AlGa3AsSbP2 in Pmm2 / PET-MAD-S 1.6 (machine-learned potential) / modulus of rigidity (Hill average) 40.78 GPa / Young's modulus (Voigt–Reuss–Hill average) 101.6 GPa / ω_max(Γ) of the simulation cell 397.7 cm⁻¹ / alloy formation enthalpy from the Pmm2 parent compounds Ga3AlAsSb3 and Ga3AlAsP3 28.60 meV atom⁻¹ / Voigt-Reuss-Hill Poisson ratio ν_VRH 0.246 / empirical Vickers hardness estimate 6.159 GPa